Calculated properties

Compound; Space group; Theory; Remark; Result
orthorhombic YPdAl₃; #62; DFT-r2SCAN; -; compression modulus 99 GPa
Bi2CuMnSe5; Cmc21; r2SCAN+rVV10; -; formation energy per atom -0.43 eV per atom
tetragonal Ca₂MgPd₄Ga₃; #115; DFT-r2SCAN; -; electronic DOS at the Fermi energy 0.41 per eV per atom
Fr3Te2Se2; P-1; r2SCAN+rVV10; -; electronic DOS at the Fermi energy 0.60 per eV per atom
orthorhombic Zn(OH)₂; #19; DFT-r2SCAN; -; "per-atom electron population of the occupied Zn(3d) states 9.9; occupied Zn 3d band center relative to the valence band maximum -3.68 eV; per-atom electron population of the occupied O(2p) states 5.2; occupied O 2p band center relative to the valence band maximum -2.84 eV; per-atom electron population of the occupied H(1s) states 0.3; occupied H 1s band center relative to the valence band maximum -5.64 eV"
monoclinic Mn₅FeO₁₂; #12; r2SCAN+U+rVV10; -; "electric field gradient Vzz at Fe 19.2 ×10²¹ V/m²; asymmetry parameter of the electric field gradient at Fe 0.13"
tetragonal Ca₅AgGa₂; #140; DFT-r2SCAN; -; "elastic stiffness C11 46.1 GPa; elastic stiffness C12 18.6 GPa; elastic stiffness C13 29.3 GPa; elastic stiffness C33 31.5 GPa; elastic stiffness C44 15.6 GPa; elastic stiffness C66 25.1 GPa"
Ba2Ir2In3Sn; Cm; DFT-r2SCAN; -; N(EF) including spin-orbit coupling 0.46 per eV per atom
Fe2Rh5Ge; Pbam; DFT-r2SCAN; -; "plasma energy 3.05 eV; root-mean-square Fermi velocity 3.52 ×10⁵ m/s; λ × ρ0 20.4 ×10⁻¹⁶ Ω m²; ωp,min 2.84 eV; max. plasma freq. 3.35 eV; product of bulk resistivity and mean free path (ρ0λ) along the optimal axis 17.1 ×10⁻¹⁶ Ω m²"
cubic Co₇Ni; #225; DFT-r2SCAN; -; "per-atom electron population of the occupied Co(3d) states 7.7; normalized first moment of the occupied Co 3d projected density of states about EF -3.01 eV; per-atom electron population of the occupied Ni(3d) states 8.8; normalized first moment of the occupied Ni 3d projected density of states about EF -2.44 eV"
KSrAsO4; P212121; r2SCAN shifted to the HSE06 gap; -; "direct absorption onset at α = 1 μm⁻¹ 6.59 eV; calculated absorption onset relative to the band gap 0.59 eV; direct absorption onset at α = 10 μm⁻¹ 7.03 eV; linear absorption coefficient (direct transitions, 589 nm) 0.00 per μm; ideal PCE at 0.5 μm absorber thickness (direct transitions only) 0.0 %"
monoclinic MnFePt₃; #15; DFT-r2SCAN; -; "nearest-neighbour bond length d(Fe–Pt) 2.62 Å; nearest-neighbour bond length d(Mn–Pt) 2.64 Å"
triclinic NaLuP₂S₆; #2; DFT-r2SCAN; -; "mean Bader charge on sodium atoms 0.89 e; mean Bader charge on lutetium atoms 2.02 e; mean Bader charge on phosphorus atoms 1.37 e; mean Bader charge on sulfur atoms -0.94 e"
tetragonal CrPt₂Zn; #139; DFT-r2SCAN; -; "per-atom electron population of the occupied Cr(3d) states 5.0; normalized first moment of the occupied Cr 3d projected density of states about EF -2.08 eV; per-atom electron population of the occupied Pt(5d) states 9.1; normalized first moment of the occupied Pt 5d projected density of states about EF -3.70 eV; per-atom electron population of the occupied Zn(3d) states 10; normalized first moment of the occupied Zn 3d projected density of states about EF -7.39 eV"
monoclinic Na₃Pm₂TmSe₆; #12; r2SCAN+rVV10; -; "a-axis electron effective mass 0.45 m_0; me* along b 0.45 m_0; electron effective mass perpendicular to the ab plane 0.65 m_0"
NbZn2Ga; P4/mmm; DFT-r2SCAN; -; "reflectance at 450 nm 47 %; reflectance at 550 nm 45 %; reflectance at 633 nm 44 %; reflectance at 650 nm 44 %"
SrRuO3; Cm; DFT-r2SCAN; -; calculated direct band gap 0.21 eV
SrAc2H8; Immm; r2SCAN shifted to the HSE06 gap; -; "calculated absorption onset relative to the band gap 1.12 eV; direct absorption onset at α = 10 μm⁻¹ 3.70 eV; linear absorption coefficient (direct transitions, 589 nm) 0.00 per μm; ideal PCE at 0.5 μm absorber thickness (direct transitions only) 0.7 %"
hexagonal LaNbSn₃; #194; DFT-r2SCAN; -; "imaginary part of the dielectric constant due to interband transitions at 0.5 eV 21; imaginary part of the dielectric constant due to interband transitions at 0.75 eV 22; imaginary part of the dielectric constant due to interband transitions at 1 eV 30; imaginary part of the dielectric constant due to interband transitions at 1.25 eV 22; imaginary part of the dielectric constant due to interband transitions at 1.5 eV 30; imaginary part of the dielectric constant due to interband transitions at 2 eV 24"
tetragonal KNa₂AsO₄; #121; DFT-r2SCAN; -; "nearest-neighbour bond length d(As–O) 1.70 Å; nearest-neighbour bond length d(Na–O) 2.28 Å; nearest-neighbour bond length d(K–O) 2.81 Å"
monoclinic Na₅HgS₃; #15; DFT-r2SCAN; -; "per-atom electron population of the occupied Hg(5d) states 10; normalized first moment of the occupied Hg 5d projected density of states about EF -7.11 eV; per-atom electron population of the occupied S(3p) states 5.3; normalized first moment of the occupied S 3p projected density of states about EF -2.73 eV"
tetragonal ScZr₁₂Al₃; #123; DFT-r2SCAN; -; "electric field gradient Vzz at Sc -0.92 ×10²¹ V/m²; asymmetry parameter of the electric field gradient at Sc 0.00; absolute value of eQV_zz/h at the scandium nucleus 4.91 MHz; highest ν_NQR(Sc) 1.05 MHz"
orthorhombic Ti₆Rh₅Cu; #71; DFT-r2SCAN; -; cell volume per atom 14.6 Å³ per atom
tetragonal Ho₉CSb₅O₄; #85; DFT-HSE06; 4f levels left out; calculated band gap 0.00 eV
orthorhombic LaFeGe₂; #65; DFT-r2SCAN; -; maximum spin moment within an atomic sphere 2.46 μ_B
orthorhombic LaMg₅In₇; #44; DFT-r2SCAN; -; "unscreened Drude plasma energy 4.71 eV; lowest principal unscreened plasma frequency 4.46 eV; lowest bulk plasmon energy 11.37 eV; negative of the ratio of the real to the imaginary part of the permittivity at 633 nm 0.69; solar absorptivity of the opaque material 24 %; visible light transmittance of a 10 nm film 14 %"
triclinic C₂₆H₂₄Cl₂N₈NiO₁₀S₂; #2; r2SCAN+rVV10 shifted to the HSE06 gap; -; "direct absorption onset at α = 1 μm⁻¹ 3.93 eV; calculated absorption onset relative to the band gap 0.43 eV; direct absorption onset at α = 10 μm⁻¹ 4.04 eV; linear absorption coefficient (direct transitions, 589 nm) 0.00 per μm; ideal PCE at 0.5 μm absorber thickness (direct transitions only) 0.1 %"
tetragonal LiUAsN; #129; DFT-r2SCAN; -; "absolute local spin moment on U including SOC 0.90 μ_B; total spin magnetic moment with spin-orbit coupling 0.87 μB per formula unit"
monoclinic La₂N₂S; #15; DFT-r2SCAN; -; "electric field gradient Vzz at La -10.6 ×10²¹ V/m²; asymmetry parameter of the electric field gradient at La 0.85; absolute value of eQV_zz/h at the lanthanum nucleus 52.8 MHz; highest ν_NQR(La) 10.4 MHz; electric field gradient Vzz at N 5.11 ×10²¹ V/m²; asymmetry parameter of the electric field gradient at N 0.24"
YbTl3; Pm-3m; DFT-r2SCAN; -; compression modulus 40 GPa
CaAu10Ga2; Fmmm; DFT-r2SCAN; -; "reflectance at 450 nm 61 %; reflectance at 550 nm 75 %; reflectance at 633 nm 75 %; reflectance at 650 nm 75 %"
rhombohedral SrCa₂US₆; #146; r2SCAN+rVV10 shifted to the HSE06 gap; -; "refractive index n (λ → ∞) 2.33; electronic part of the relative permittivity (εel) 5.41; refractive index n (λ = 589 nm) 2.54; birefringence Δn at long wavelengths 0.017; birefringence at 589 nm 0.030; direct absorption onset at α = 1 μm⁻¹ 2.58 eV"